Calculated properties

Within r²SCAN, an In atom (bonded to 4 O; to 5 O without the defect; 2.57 Å from the defect) at an O vacancy (charge 0; the missing O was bonded to 4 In; nearest metals In at 2.1 Å, In at 2.2 Å, In at 2.6 Å, In at 2.7 Å and Zn at 3.3 Å) in indium zinc oxide (amorphous, 5 In per 1 Zn) (remark: not checked against measurements; a learned potential made the glass; the structure isn't a minimum in HSE06; with the core hole its sign may differ) is found to have an initial-state ΔBE(In 1s) vs. the In mean in the defect-free film of 0.35 eV and an initial-state indium 1s core-electron binding energy minus that of the same atom without the defect of 0.13 eV. An In atom (bonded to 4 O; 3.42 Å from the defect) at interstitial H (charge -1; as H on metal; nearest metals Zn at 1.9 Å, In at 2.0 Å, In at 2.2 Å, Zn at 3.2 Å and Ga at 3.3 Å) in amorphous In-Ga-Zn oxide (In:Ga:Zn = 5:1:6) was studied in r²SCAN (remark: not checked against measurements; a learned potential made the glass; usually not the lowest form at this charge; without the cell's charged background, about 0.2 eV higher per unit of positive charge; with the core hole its sign may differ), where its initial-state ΔBE(In 1s) vs. the In mean in the defect-free film equals -0.10 eV and its initial-state indium 1s core-electron binding energy minus that of the same atom without the defect equals -0.07 eV. Within r²SCAN, an In atom (bonded to 5 O; 2.52 Å from the defect) at interstitial H (charge +1; as a hydroxyl; nearest metals In at 2.5 Å, In at 2.7 Å, In at 2.7 Å, Zn at 2.8 Å and Zn at 2.9 Å) in indium zinc oxide (amorphous, 1 In per 1 Zn) (remark: not checked against measurements; a learned potential made the glass; includes a lasting rearrangement of the glass; without the cell's charged background, about 0.2 eV higher per unit of positive charge; with the core hole its sign may differ) is found to have an initial-state ΔBE(In 1s) vs. the In mean in the defect-free film of 0.55 eV and an initial-state indium 1s core-electron binding energy minus that of the same atom without the defect of 0.22 eV. An In atom (with a share of the trapped electrons; neighbours O at 2.13, 2.15 and 2.16 Å; nearest metal Zn at 2.51 Å; 2.85 Å from the defect) at interstitial H (charge -1; as a hydroxyl; nearest metals Ga at 2.4 Å, In at 2.5 Å, Zn at 2.7 Å, In at 2.9 Å and In at 3.0 Å) in low-density non-crystalline InGaZnO4 (mass density 4.75 g/cm³) was studied in r²SCAN (remark: not checked against measurements; a learned potential made the glass; metals trap two of the electrons, and in HSE06 such forms are almost never as stable as charge +1; without the cell's charged background, about 0.2 eV higher per unit of positive charge; with the core hole its sign may differ), where its initial-state ΔBE(In 1s) vs. the In mean in the defect-free film equals -0.16 eV and its initial-state indium 1s core-electron binding energy minus that of the same atom without the defect equals 0.40 eV. An In atom (bonded to 5 O; to 6 O without the defect; 3.91 Å from the defect) at an O vacancy holding one H (charge +1; as H on metal; the missing O was bonded to 2 Ga and 1 Zn; nearest metals Ga at 1.9 Å, Zn at 1.9 Å, Ga at 2.4 Å, Ga at 2.4 Å and Ga at 3.4 Å) in a-InGaZnO (In:Ga:Zn = 2:1:1) was studied in r²SCAN (remark: not checked against measurements; a learned potential made the glass; without the cell's charged background, about 0.2 eV higher per unit of positive charge; with the core hole its sign may differ), where its initial-state ΔBE(In 1s) vs. the In mean in the defect-free film equals 0.23 eV and its initial-state indium 1s core-electron binding energy minus that of the same atom without the defect equals 0.06 eV. Within r²SCAN, an In atom (bonded to 5 O; to 4 O without the defect; 2.92 Å from the defect) at interstitial H (charge -1; as a hydroxyl; nearest metals Zn at 2.5 Å, Zn at 2.5 Å, In at 2.6 Å, In at 2.9 Å and In at 3.0 Å) in amorphous In-Ga-Zn oxide (In:Ga:Zn = 4:2:3) (remark: not checked against measurements; a learned potential made the glass; it may ionize in a larger cell; metals trap two of the electrons, and in HSE06 such forms are almost never as stable as charge +1; without the cell's charged background, about 0.2 eV higher per unit of positive charge; with the core hole its sign may differ) is found to have an initial-state ΔBE(In 1s) vs. the In mean in the defect-free film of -0.52 eV and an initial-state indium 1s core-electron binding energy minus that of the same atom without the defect of -0.55 eV. Within r²SCAN, an In atom (bonded to 6 O; 2.23 Å from the defect) at an O vacancy (charge +2; the missing O was bonded to 3 In and 1 Ga; nearest metals In at 2.2 Å, In at 2.3 Å, In at 2.4 Å, Ga at 2.4 Å and In at 3.1 Å) in a-InGaZnO (In:Ga:Zn = 4:1:1) (remark: not checked against measurements; a learned potential made the glass; without the cell's charged background, about 0.2 eV higher per unit of positive charge; with the core hole its sign may differ) is found to have an initial-state ΔBE(In 1s) vs. the In mean in the defect-free film of 0.72 eV and an initial-state indium 1s core-electron binding energy minus that of the same atom without the defect of 0.78 eV. Within r²SCAN, an In atom (bonded to 5 O; to 6 O without the defect; 3.18 Å from the defect) at an O vacancy holding two H (charge 0; as two H on metals; the missing O was bonded to 4 In; nearest metals In at 2.1 Å, In at 2.4 Å, In at 2.7 Å, In at 2.8 Å and In at 3.5 Å) in amorphous In2O3 (remark: not checked against measurements; a learned potential made the glass; includes a lasting rearrangement of the glass; with the core hole its sign may differ) is found to have an initial-state ΔBE(In 1s) vs. the In mean in the defect-free film of 0.54 eV and an initial-state indium 1s core-electron binding energy minus that of the same atom without the defect of 0.06 eV. An In atom (bonded to 5 O; 3.09 Å from the defect) at an O vacancy (charge 0; the missing O was bonded to 3 In and 1 Zn; nearest metals Zn at 1.6 Å, In at 1.9 Å, In at 2.5 Å, In at 2.9 Å and In at 3.1 Å) in a-InGaZnO (In:Ga:Zn = 3:1:2) was studied in r²SCAN (remark: not checked against measurements; a learned potential made the glass; it may ionize in a larger cell; with the core hole its sign may differ), where its initial-state ΔBE(In 1s) vs. the In mean in the defect-free film equals 0.26 eV and its initial-state indium 1s core-electron binding energy minus that of the same atom without the defect equals 0.31 eV. An In atom (neighbours O at 2.04, 2.07, 2.13 and 2.53 Å; H at 1.84 Å; nearest metal In at 3.22 Å; 1.84 Å from the defect) at an O vacancy holding one H (charge +1; as H on metal; the missing O was bonded to 3 In and 1 Zn; nearest metals In at 2.1 Å, In at 2.2 Å, Zn at 2.4 Å, In at 2.8 Å and In at 3.4 Å) in a-InGaZnO (In:Ga:Zn = 10:1:1) was studied in r²SCAN (remark: not checked against measurements; a learned potential made the glass; without the cell's charged background, about 0.2 eV higher per unit of positive charge; with the core hole its sign may differ), where its initial-state ΔBE(In 1s) vs. the In mean in the defect-free film equals 0.29 eV and its initial-state indium 1s core-electron binding energy minus that of the same atom without the defect equals 0.24 eV. Within r²SCAN, an In atom (bonded to 6 O; 3.57 Å from the defect) at interstitial H (charge +1; as a hydroxyl; nearest metals Ga at 2.5 Å, Ga at 2.6 Å, Ga at 2.6 Å, In at 2.8 Å and In at 2.9 Å) in indium gallium oxide (amorphous, 2 In per 1 Ga) (remark: not checked against measurements; a learned potential made the glass; without the cell's charged background, about 0.2 eV higher per unit of positive charge; with the core hole its sign may differ) is found to have an initial-state ΔBE(In 1s) vs. the In mean in the defect-free film of 0.16 eV and an initial-state indium 1s core-electron binding energy minus that of the same atom without the defect of -0.21 eV. Within r²SCAN, an In atom (bonded to 5 O; 2.88 Å from the defect) at an O vacancy holding two H (charge +2; as one H on metal and a hydroxyl; the missing O was bonded to 2 In, 1 Ga and 1 Zn; nearest metals Ga at 1.8 Å, In at 2.2 Å, Zn at 2.5 Å, In at 2.5 Å and In at 3.6 Å) in a-InGaZnO (In:Ga:Zn = 2:3:1) (remark: not checked against measurements; a learned potential made the glass; without the cell's charged background, about 0.2 eV higher per unit of positive charge; with the core hole its sign may differ) is found to have an initial-state ΔBE(In 1s) vs. the In mean in the defect-free film of 0.18 eV and an initial-state indium 1s core-electron binding energy minus that of the same atom without the defect of 0.11 eV.